Simulation summary

transition-state theory on optB88-vdW//r2SCAN+rVV10 run on amorphous HfO2 with 6.7 OH/nm², reaction MoCl5 → MoCl4* + Cl* at a full inhibitor layer of acetic acid (bound by AcOH + OH* → C2H3O2* + H2O; 6.7 per nm²), less one molecule per cell,, lateral cell area 1.19 nm², under 10 Pa of gas (remark: not checked against measurements; a higher saddle may lie on the way; an unconfirmed saddle; one patch of a glass that a learned potential made; with estimated vibrations) finished: log10 of the forward rate constant from the adsorbed state (s⁻¹) at 400 °C = -14.2
transition-state theory on ωB97M-V//r2SCAN+rVV10 run on a-Si2N2O with NH2, OH and NH surface densities of 1.7, 3.4 and 3.4 nm⁻², reaction N-H* + GeH4 → N-GeH3* + H2, lateral cell area 1.18 nm², under 10 Pa of gas (remark: r2SCAN+rVV10 missed its lab check on sticking probabilities; its edge-sharing tetrahedra may be unusually reactive; one patch of a glass that a learned potential made; the slab has a lower form; with estimated vibrations) finished: log10 of the forward rate constant from the adsorbed state (s⁻¹) at 250 °C = -7.5
transition-state theory on rev-vdW-DF2//r2SCAN+rVV10 run on clean Ru(0001), reaction [C6H13S]* + Ru(EtCp)2 → EtCp* + [C6H13S]Ru(EtCp) (Ru(EtCp)2 = bis(ethylcyclopentadienyl)ruthenium) at a full inhibitor layer of hexanethiol (bound by HexSH → C6H13S* + ½ H2; 5.7 per nm²), less one molecule per cell,, lateral cell area 1.57 nm², under 10 Pa of gas (remark: not checked against measurements; an inhibitor lifts off the surface, over an unknown barrier; from a constrained structure, not a true saddle; includes a rearrangement of the surface; the top may be a constrained point on the way into the layer; with estimated vibrations) finished: log10 of the forward rate constant from the adsorbed state (s⁻¹) at 250 °C = -20.9
transition-state theory on optB88-vdW//r2SCAN+rVV10 run on amorphous Si3N4 with 4.3×10¹⁴ cm⁻² NH2 and 4.3×10¹⁴ cm⁻² NH, reaction N-[C2H6ClSi]* + HfCl4 → N-HfCl3* + [C2H6ClSi]Cl at a full inhibitor layer of dichlorodimethylsilane (bound by SiMe2Cl2 + H* → SiC2H6Cl* + HCl; 2.6 per nm²), lateral cell area 1.16 nm², under 10 Pa of gas (remark: not checked against measurements; a higher saddle may lie on the way; its edge-sharing tetrahedra may be unusually reactive; one patch of a glass that a learned potential made; the slab has a lower form; with estimated vibrations) finished: log10 of the forward rate constant from the adsorbed state (s⁻¹) at 250 °C = -18.0
transition-state theory on optB88-vdW//r2SCAN+rVV10 run on amorphous WO3 with 4.1 OH per nm² (a model of tungsten's native oxide), carrying the product of O-H* + MoO2Cl2 → O-MoO2Cl* + HCl, reaction MoO2Cl* + H2 → (MoO2Cl·H2)* (with its H-H bond parted), lateral cell area 1.46 nm², under 10 Pa of gas (remark: not checked against measurements; a spin crossing wasn't calculated; one patch of a glass that a learned potential made; the path was followed in a higher electronic state; the precursor's own reaction is doubtful; with estimated vibrations) finished: log10 of the forward rate constant from the adsorbed state (s⁻¹) at 250 °C = -7.1
transition-state theory on rev-vdW-DF2//r2SCAN+rVV10 run on Cu2O(100) with 5.6 bridging OH/nm² (model of native copper oxide), reaction Mo(cht)(CO)3 → C10H7MoO3* + H* (by C-H scission; Mo(cht)(CO)3 = tricarbonyl(cycloheptatriene)molybdenum), lateral cell area 1.43 nm², under 10 Pa of gas (remark: this method missed its lab check on sticking probabilities; with estimated vibrations) finished: log10 of the forward rate constant from the adsorbed state (s⁻¹) at 250 °C = -2.2
transition-state theory on optB88-vdW//r2SCAN+rVV10 run on Si(100)-(2×1), with one H on each dimer atom, reaction Si-H* + BuSH → Si-SBu* + H2 (BuSH = butanethiol), 1.18 nm² cell, gas at 10 Pa (remark: r2SCAN+rVV10 missed its lab check on sticking probabilities; with estimated vibrations) finished: log10 of the forward rate constant from the adsorbed state (s⁻¹) at 250 °C = -3.2
transition-state theory on rev-vdW-DF2//r2SCAN+rVV10 run on SiOCH model surface of methylated a-SiO2 (2.8 Si-CH3/nm², 1.4 OH/nm²), reaction O-[C3H9Si]* + SiH2(NEt2)2 → O-SiH2(NEt2)* + [C3H9Si]NEt2 (SiH2(NEt2)2 = bis(diethylamino)silane) at a full inhibitor layer of (dimethylamino)trimethylsilane (bound by SiMe3(NMe2) + H* → SiC3H9* + C2H7N; 0.7 per nm²), lateral cell area 1.45 nm², under 10 Pa of gas (remark: not checked against measurements; an unconfirmed saddle; one patch of a glass that a learned potential made; the slab may have a lower form; with estimated vibrations) finished: log10 of the forward rate constant from the adsorbed state (s⁻¹) at 250 °C = -6.7
transition-state theory on optB88-vdW//r2SCAN+rVV10 run on clean Co(0001), reaction MoOCl4 → MoCl4* + O*, lateral cell area 0.84 nm², under 10 Pa of gas (remark: r2SCAN+rVV10 missed its lab check on sticking probabilities; other bonds change too; the adsorbed molecule has a nearly broken bond; the path was followed in a higher electronic state; with estimated vibrations) finished: log10 of the forward rate constant from the adsorbed state (s⁻¹) at 250 °C = 6.1
transition-state theory on optB88-vdW//r2SCAN+rVV10 run on hydroxylated m-ZrO2(-111) slab carrying 4.5 bridging OH per nm², reaction Zr(NMe2)4 → Zr(NMe2)3* + NMe2* (Zr(NMe2)4 = tetrakis(dimethylamido)zirconium) at a full inhibitor layer of (dimethylamino)trimethylsilane (bound by SiMe3(NMe2) + H* → SiC3H9* + C2H7N; 3.0 per nm²), less one molecule per cell,, lateral cell area 1.33 nm², under 10 Pa of gas (remark: not checked against measurements; from a constrained structure, not a true saddle; other bonds change too; with estimated vibrations) finished: log10 of the forward rate constant from the adsorbed state (s⁻¹) at 250 °C = 2.9
transition-state theory on HSE06-D3(BJ)//r2SCAN+rVV10 run on amorphous Al2O3 with 7.2 OH per nm², reaction HfCp(OMe)3 → Hf(C5H5)(OMe)2* + OMe* (HfCp(OMe)3 = (cyclopentadienyl)trimethoxohafnium), 1.11 nm² cell, gas at 10 Pa (remark: r2SCAN+rVV10 missed its lab check on sticking probabilities; a lower path may exist; crowded by its periodic images; one patch of a glass that a learned potential made; the slab has a lower form; with estimated vibrations) finished: log10 of the forward rate constant from the adsorbed state (s⁻¹) at 250 °C = 7.0
transition-state theory on rev-vdW-DF2//r2SCAN+rVV10 run on bare W(110), reaction Hf(NMe2)4 → Hf(NMe2)3* + NMe2* (Hf(NMe2)4 = tetrakis(dimethylamido)hafnium) at a full inhibitor layer of 1,3-diisopropylimidazol-2-ylidene (bound by IiPr → C9H15N2* + ½ H2; 1.3 per nm²), 1.48 nm² cell, gas at 10 Pa (remark: not checked against measurements; from a constrained structure, not a true saddle; the top may be a constrained point on the way into the layer; with estimated vibrations) finished: log10 of the forward rate constant from the adsorbed state (s⁻¹) at 250 °C = 0.1